formula  case  theory  remark  result
vacant O site near the interface of amorphous Al2O3 on bixbyite-phase In2O3(001)  1.9 Å into the amorphous Al2O3 from interface 1, total charge +1, reaction: H in the O vacancy → the vacancy + H on a nearby anion  r2SCAN  one path at one site in one model; not checked against measurements  forward barrier height 2.25 eV; E_TS − E_FS 0.20 eV; energy change of the reaction (products minus reactants) 2.06 eV
a Ge dangling bond (backed by two Ge and one O) near the interface of GeO2 on Ge(001)  0.9 Å into the Ge from interface 1, total charge +1, reaction: Ge-H + H on an anion → bare Ge + H2  HISS  one path at one site in one model; the reactants have a lower arrangement; not checked against measurements  forward barrier height 1.02 eV; energy change of the reaction (products minus reactants) 0.85 eV
Si2=N• dangling bond near the Si3N4/polar GaN interfaces  2.4 Å into the amorphous Si3N4 from interface 2, the N face, (000-1), of GaN against Si3N4, total charge 0, reaction: N-H + H′2 → N-H′ + HH′  HISS  one path at one site in one model; an end point may not be fully relaxed; more than one step, with one saddle converged; the path dips below its start; not checked against measurements  forward barrier height 1.22 eV
O vacancy in the interface region of SiO2 on Si(001), model 2  0.3 Å into the amorphous SiO2 from interface 1, total charge +1, reaction: among the atoms of Si-H-Si, a step that breaks Si-H and forms Si-Si and O-H  r2SCAN  one path at one site in one model; a more direct path may be much lower; not checked against measurements  forward barrier height 2.49 eV; E_TS − E_FS 1.53 eV
missing O atom near the interface of amorphous Al2O3 with amorphous In3GaZn2O8  1.4 Å into the amorphous Al2O3 from interface 2, total charge 0, reaction: the O vacancy + H2 → 2 H on its cations  HISS  one path at one site in one model; the reactants have a lower arrangement; not checked against measurements  forward barrier height 0.88 eV; energy change of the reaction (products minus reactants) -1.64 eV
O vacancy close to the Si(001)/HfO2 interface  1.1 Å into the amorphous HfO2 from interface 1, the upper (001) face of Si against HfO2, total charge +1, reaction: H in the O vacancy → the vacancy + H on a nearby anion  HSE06  one path at one site in one model; not checked against measurements  forward barrier height 1.51 eV
vacant O site near the boundary between non-crystalline SiO2 and non-crystalline InGaZnO4 (model 2)  6.6 Å into the amorphous InGaZnO4 from interface 1, total charge 0, reaction: the O vacancy + H2 → 2 H on its cations  HISS  one path at one site in one model; not checked against measurements  forward barrier height 1.29 eV; E_TS − E_FS 2.20 eV; energy change of the reaction (products minus reactants) -0.91 eV
a regular Si-O bond near the interface of Al2O3 on Si(001)  0.0 Å into the Si from interface 1, the upper (001) face of Si against Al2O3, total charge 0, reaction: Si-O + H2O → Si-OH + H-O  HISS  one path at one site in one model; the bonds that change differ from those named; not checked against measurements  forward barrier height 2.28 eV; E_TS − E_FS 1.01 eV; energy change of the reaction (products minus reactants) 1.27 eV
a regular Ga-O bond near the interface of amorphous Al2O3 on amorphous InGaZnO4  1.1 Å into the amorphous InGaZnO4 from interface 2, total charge 0, reaction: Ga-O + H2 → Ga-H + H-O  r2SCAN  one path at one site in one model; may include a change elsewhere in the stack; the bonds that change differ from those named; not checked against measurements  forward barrier height 0.60 eV; E_TS − E_FS 0.12 eV; energy change of the reaction (products minus reactants) 0.49 eV
near-interface Si dangling bond with two C and one N back-bonds at nitrided SiO2 on 4H-SiC(11-20)  0.6 Å into the 4H-SiC from interface 1, total charge 0, reaction: Si-H + HF → Si-F + H2  r²SCAN+rVV10  one path at one site in one model; not checked against measurements  forward barrier height 1.20 eV
an As dangling bond (backed by one As, one Ga and one In) near the interface of Al2O3 on As-terminated In0.5Ga0.5As(001)  1.4 Å into the In0.5Ga0.5As from interface 2, the lower As-terminated (001) face of In0.5Ga0.5As against Al2O3, total charge 0, reaction: As• + NH3 → As-NH2 + H  RPBE  one path at one site in one model; the bonds that change differ from those named; the released atom ends up bonded, not free; not checked against measurements  forward barrier height 0.88 eV
Si₂Ge≡Ge• centre near the SiO2/relaxed Si0.75Ge0.25(001) interface  0.9 Å into the Si0.75Ge0.25 from interface 1, total charge 0, reaction: Ge• + H2 → Ge-H + H  r2SCAN  one path at one site in one model; the released atom ends up bonded, not free; an end point may not be fully relaxed; the same calculation in HSE06 missed its lab check  forward barrier height 1.27 eV; E_TS − E_FS 0.52 eV; energy change of the reaction (products minus reactants) 0.75 eV
Si dangling bond (two Si and one O back bonds) near the interface of La-doped HfO2/SiO2/Si(001)  0.4 Å into the Si from interface 4, the lower (001) face of Si against SiO2, total charge 0, reaction: Si• + H2 → Si-H + H  LC-ωPBE  one path at one site in one model; the released atom ends up bonded, not free; the same calculation in HSE06 missed its lab check  forward barrier height 1.03 eV; E_TS − E_FS 1.74 eV; energy change of the reaction (products minus reactants) -0.71 eV
dangling bond of N3≡Ga• type near the GaN(0001)/Al2SiO5 interface  0.9 Å into the GaN from interface 1, the Ga face, (0001), of GaN against Al2SiO5, total charge 0, reaction: Ga• + HF → Ga-F + H  r²SCAN+rVV10  one path at one site in one model; the start is hardly a minimum; not checked against measurements  forward barrier height 0.02 eV; energy change of the reaction (products minus reactants) -0.65 eV
threefold-coordinated Ga with a dangling bond, bonded to two As and one O, near the interface of Al2O3 on the Ga-terminated GaAs(001) surface  0.5 Å into the GaAs from interface 2, the lower cation-terminated (001) face of GaAs against Al2O3, total charge +1, reaction: Ga-H + H in a bond of the channel → bare Ga + H2  HISS  one path at one site in one model; the bonds that change differ from those named; the reactants have a lower arrangement; not checked against measurements  forward barrier height 0.88 eV; energy change of the reaction (products minus reactants) -0.37 eV
regular O atom near the a-HfO2/a-InGa3Zn2O8 interface  2.6 Å into the amorphous InGa3Zn2O8 from interface 2, total charge +1, reaction: O-H → H on another O, sought towards the channel's middle  HSE06  one path at one site in one model; not checked against measurements  forward barrier height 0.55 eV; E_TS − E_FS 0.11 eV; energy change of the reaction (products minus reactants) 0.44 eV
Si dangling bond (Si₂Ge back-bonds) near the interface of HfO2/SiO2 with Si0.75Ge0.25(001) strained to the Si lattice  0.4 Å into the Si0.75Ge0.25 from interface 1, the upper (001) face of Si0.75Ge0.25 against SiO2, total charge 0, reaction: Si-H → bare Si + H on a nearby anion  r2SCAN  one path at one site in one model; the same calculation in HSE06 missed its lab check  forward barrier height 2.60 eV; E_TS − E_FS 0.36 eV; energy change of the reaction (products minus reactants) 2.24 eV
Ge dangling bond with three Ge back-bonds in the near-interface region of Ge(001) covered by Al2O3  0.7 Å into the Ge from interface 1, the upper (001) face of Ge against Al2O3, total charge 0, reaction: Ge-H → bare Ge + H in a nearby bond  RPBE  one path at one site in one model; the bonds that change differ from those named; may include a change elsewhere in the stack; more than one step, with one saddle converged; not checked against measurements  forward barrier height 0.79 eV; E_TS − E_FS 0.15 eV
a regular In-O bond near the interface of amorphous HfO2 on amorphous InGaZn4O7  0.7 Å into the amorphous InGaZn4O7 from interface 2, total charge 0, reaction: among the atoms of In-O + H2O, a step that breaks Zn-O, O-Hf, Hf-O, Hf-O and O-H and forms In-O, Zn-O, Hf-O and O-H  r2SCAN  one path at one site in one model; a more direct path may be much lower; not checked against measurements  forward barrier height 0.47 eV; E_TS − E_FS 0.45 eV
Si2=N• dangling bond near the Si3N4/polar Al0.25Ga0.75N interfaces  1.8 Å into the amorphous Si3N4 from interface 2, the N face, (000-1), of Al0.25Ga0.75N against Si3N4, total charge 0, reaction: among the atoms of N• + H2, a step that breaks N-H and N-H and forms N-Si, N-H and Si-H  HSE06  one path at one site in one model; a more direct path may be much lower; the dangling bond's spin starts on another atom; more than one step, with one saddle converged; not checked against measurements  forward barrier height 2.22 eV
N vacancy close to the Si(001)/Si2N2O interface  0.4 Å into the amorphous Si2N2O from interface 1, total charge +1, reaction: among the atoms of the N vacancy + H2, a step that breaks Si-Si and H-H and forms Si-H, Si-H and Si-H  HSE06  one path at one site in one model; a more direct path may be much lower; the H2 is bound to the site; not checked against measurements  forward barrier height 0.03 eV; E_TS − E_FS 1.86 eV
Si₂Ge≡Si• defect at the SiO2/Si0.5Ge0.5(001) interface, Si0.5Ge0.5 pseudomorphic to Si  0.8 Å into the Si0.5Ge0.5 from interface 2, total charge 0, reaction: Si• + H2 → Si-H + H  r²SCAN+rVV10  one path at one site in one model; the released atom ends up bonded, not free; the same calculation in HSE06 missed its lab check  forward barrier height 1.03 eV
a regular Si-Si bond near the interface of Si4O5N2 on Si(001)  1.0 Å into the Si from interface 1, total charge 0, reaction: Si-Si + HF → Si-F + H-Si  HISS  one path at one site in one model; not checked against measurements  forward barrier height 1.57 eV; E_TS − E_FS 2.12 eV; energy change of the reaction (products minus reactants) -0.55 eV
missing O atom near the interface of amorphous HfO2 with amorphous In2O3  6.5 Å into the amorphous In2O3 from interface 1, total charge +1, reaction: H in the O vacancy → the vacancy + H on a nearby anion  HSE06  one path at one site in one model; not checked against measurements  forward barrier height 1.81 eV; E_TS − E_FS 1.44 eV; energy change of the reaction (products minus reactants) 0.38 eV